First-principles data

When rhombohedral ordered Ba₀.₅Sr₀.₅F (R3̄m, rhombohedral) (at the lattice parameters of BaCaF₂) is calculated with r2SCAN, the mean nearest-neighbour distance is 2.445 Å and the ⟨d_NN⟩ (Sr site, 2-fold coordination) is 2.376 Å.
We ran SevenNet-0 (machine-learned potential) on Mn4FeIr3 (I4/mmm) and found that its lowest Γ-point phonon frequency excluding acoustic modes (imaginary reported as negative) is -31.06 cm^-1.